monoclinic Ti3YN5 (space group C2/m) by r²SCAN -> density 5.18 g/cm³, energy above competing phases 35 meV/atom, cohesive energy 6.43 eV/atom, states at Fermi level 0.05 per eV per atom
rhombohedral YBO3 (space group R-3c) by r²SCAN -> net moment 0.00 μB per atom
V8MoGe (space group P2/m) by r²SCAN -> density 7.05 g/cm³, energy above competing phases 57 meV/atom, cohesive energy 4.82 eV/atom, states at Fermi level 1.08 per eV per atom
Co2Au2Se5 (space group Pm) by r2SCAN+rVV10 (remark: the magnetic order is undecided) -> largest atomic moment 1.11 μB, magnetisation 0.13 T, size of the spin polarisation at Fermi level 84 %, lead of parallel spins over the best other order 0.0 meV per magnetic atom
monoclinic AlMn2Ge2 (space group P2_1/m) by r²SCAN -> volume 15.5 Å³ per atom
tetragonal AuPd2Fe (space group I4/mmm) by r²SCAN -> net moment 0.99 μB per atom
monoclinic Zn2BaAsP (space group P2_1/c) by r²SCAN -> energy of formation -0.80 eV per atom
orthorhombic SnMnS2 (space group Pnma) by r2SCAN+rVV10 -> density 4.25 g/cm³, energy above competing phases 35 meV/atom, cohesive energy 4.05 eV/atom